Calculated properties

crystal, space group, system, theory, E_surf [J/m²]
(11-20) PdRh2Ru surface, R-3m, 4.0 Å thick film, PET-OMat-S (machine-learned potential), 2.21